{"compound": "La2Pd4InAl", "space_group": "P-3m1", "system": "Sn substituting for In, 1 in 4", "method": "AM05", "remark": "doubtful: it includes the strain energy of another functional's geometry", "substitution energy [eV]": -0.25}
{"compound": "scheelite-type BaMoO4", "space_group": "I4_1/a", "system": "point defect W_Mo, 1 in every 4 substituted", "method": "DFT (PBEsol)", "substitution energy [eV]": -0.60}
{"compound": "tetradymite-type Sb2SeTe2", "space_group": "R-3m", "system": "Ga substituting for Sb, 1 in 14", "method": "r2SCAN+D3(BJ)", "substitution energy [eV]": -0.17}
{"compound": "PtNi3Ge2", "space_group": "P4mm", "system": "Pb substituting for Ge (next to 5 Ni and 4 Pt), 1 in 8", "method": "r2SCAN+SOC", "remark": "doubtful: it includes the strain energy of another functional's geometry", "substitution energy [eV]": 1.83}